{"formula": "amorphous In-Ga mixed oxide with a molar In-to-Ga ratio of 1:5", "case": "Ga atom (neighbours O at 1.88, 1.93, 1.93, 1.97 and 2.10 Å; nearest metal In at 3.11 Å; 7.08 Å from the defect) at an O vacancy holding one H (charge 0; as H on metal; the missing O was bonded to 3 Ga; nearest metals Ga at 1.8 Å, Ga at 1.8 Å, Ga at 2.4 Å, Ga at 3.4 Å and Ga at 3.5 Å)", "xc": "HSE06 on r2SCAN geometries", "remark": "a learned potential made the glass; this form is never the stable one in HSE06", "atomic s spin population ρ_s in the PAW sphere [electrons]": 0.001, "p-projected spin density integrated over the atomic PAW sphere [electrons]": 0.001, "d-projected spin population within the atomic PAW sphere [electrons]": 0.001}
{"formula": "niobium disilicide", "sg": "P6₂22", "case": "free-standing 0.37 nm thick (10-10) film, 5 atomic layers, both faces Si-terminated and cut 0.66 Å above the next Si layer, 300 K, current along [0001]", "xc": "PBEsol on rescaled r2SCAN geometries", "remark": "not checked against measurements", "Sharvin conductance per unit width [G₀/nm]": 1.56, "ballistic conductance per unit area [×10¹⁵ S/m²]": 0.327, "specific ballistic conductance (G/A) divided by its bulk value": 0.931, "σ/σ_bulk (same constant τ)": 0.888}